Calculated properties

DFT (PBEsol) run on α-cristobalite SiO2(101) slab bearing 4.9 single silanols (≡Si-OH) per square nanometer of surface, band of the O-H stretch of hydrogen-bonded OH bonded to Si (one mode per cell) at the reacting site before the step O-HfCl3* + glycol → O-HfCl2(OCH2CH2OH)* + HCl (earlier: HfCl4 binds at O-H and loses Cl as HCl), slab model with a cell area of 1.6 nm² (remark: not checked against measurements; rough, from few k-points) finished: in-plane IR intensity per cell (x + y) = 800 km/mol